When HfFe2 in Fd-3m is calculated with r²SCAN, the energy of formation is -0.26 eV per atom.